Computed values

alpha-tungsten monoboride [I4₁/amd, no. 141]
functional: DFT-PBEsol
Wulff-shape surface energy Σγ_hkl A_hkl/ΣA_hkl: 2.88 J m⁻²
Wulff area fraction of the main facet family: 61 %
degree of flatness of the equilibrium particle shape: 1
crystal elongation from the Wulff construction: 1.08
particle sphericity from the Wulff construction: 0.92
formation energy of a 5 nm nanoparticle: -0.187 eV/atom

YMoB4 [Pbam]
functional: r2SCAN+rVV10
Wulff-shape surface energy Σγ_hkl A_hkl/ΣA_hkl: 2.867 J m⁻²
Wulff area fraction of the main facet family: 35 %
degree of flatness of the equilibrium particle shape: 1.03
crystal elongation from the Wulff construction: 1.05
particle sphericity from the Wulff construction: 0.94
formation energy of a 5 nm nanoparticle: -0.448 eV/atom

InMnCuSe₃ [C222₁, no. 20]
functional: r2SCAN+rVV10
Wulff-shape surface energy Σγ_hkl A_hkl/ΣA_hkl: 0.60 J m⁻²
Wulff area fraction of the main facet family: 35 %
degree of flatness of the equilibrium particle shape: 1.07
crystal elongation from the Wulff construction: 1.05
particle sphericity from the Wulff construction: 0.914
formation energy of a 5 nm nanoparticle: -0.537 eV/atom

Rb2Hf3Te6 [C2/m]
functional: DFT-PBEsol
Wulff-shape surface energy Σγ_hkl A_hkl/ΣA_hkl: 0.238 J m⁻²
Wulff area fraction of the main facet family: 51 %
degree of flatness of the equilibrium particle shape: 1.12
crystal elongation from the Wulff construction: 1.01
particle sphericity from the Wulff construction: 0.86
formation energy of a 5 nm nanoparticle: -0.827 eV/atom